Crystal, Space group, Case, Method, Result
Ga₄P₄SZn, R3m, (112̄0)-plane biaxial strain: +1%, r2SCAN, "lowest optical phonon frequency at Γ (imaginary shown as negative) 57.57 cm-1; average high-frequency dielectric constant 8.595; n_avg (long-wavelength limit, mean over directions) 2.932"
V6CuNi, Pm-3, -, HSE06, lowest optical phonon frequency at Γ (imaginary shown as negative) 106.7 cm-1
ordered Ga₀.₅In₀.₅Se, R3m, -, PET-MAD-S 1.6 (machine-learned potential), lowest optical phonon frequency at Γ (imaginary shown as negative) 56.30 cm-1
AgBaLaS₂Se, Cmcm, -, PET-MAD-S 1.6 (machine-learned potential), lowest optical phonon frequency at Γ (imaginary shown as negative) 35.64 cm-1
InPbSb, P63mc, -, r2SCAN, lowest optical phonon frequency at Γ (imaginary shown as negative) 30.57 cm-1
zinc gallium telluride ZnGa₂Te₄, P4̄2m, lattice fixed to that of ZnAl₂Te₄, PBEsol, lowest optical phonon frequency at Γ (imaginary shown as negative) 53.19 cm-1
ordered Hf₁.₅Ti₀.₅Rh, P4mm, -, PET-OMat-S (machine-learned potential), lowest optical phonon frequency at Γ (imaginary shown as negative) 59.84 cm-1
barium ruthenium nickel germanide BaRuNiGe₂, I4̄m2, -, HSE06, lowest optical phonon frequency at Γ (imaginary shown as negative) 94.02 cm-1